Simulation summary

[DFT-r2SCAN] tetragonal SnAuCu in I4/mmm, DFT-r2SCAN optimised crystal structure: vF (Fermi-surface average) = 11.9 ×10⁵ m/s
[LAK] orthorhombic Ga5Zr3 in Cmcm, at the r2SCAN equilibrium geometry, lattice constants ordered b < a < c: vF (Fermi-surface average) = 4.85 ×10⁵ m/s
[DFT-PBEsol] hexagonal Pt5Ca in P6/mmm, DFT-r2SCAN optimised crystal structure: vF (Fermi-surface average) = 5.89 ×10⁵ m/s
[DFT-r2SCAN] tetragonal Ag2BaGe2 in I4/mmm, DFT-r2SCAN optimised crystal structure: vF (Fermi-surface average) = 8.36 ×10⁵ m/s
[DFT-r2SCAN] cubic Al2PdLi in Fm-3m, DFT-r2SCAN optimised crystal structure: vF (Fermi-surface average) = 11.6 ×10⁵ m/s
[DFT-HSE06] tetragonal Pt3Ca5 in I4/mcm, DFT-r2SCAN optimised crystal structure: vF (Fermi-surface average) = 5.79 ×10⁵ m/s
[DFT-r2SCAN] hcp Na, DFT-r2SCAN optimised crystal structure: vF (Fermi-surface average) = 10.9 ×10⁵ m/s
[DFT-PBEsol] delta-Ga, DFT-r2SCAN optimised crystal structure: vF (Fermi-surface average) = 10.1 ×10⁵ m/s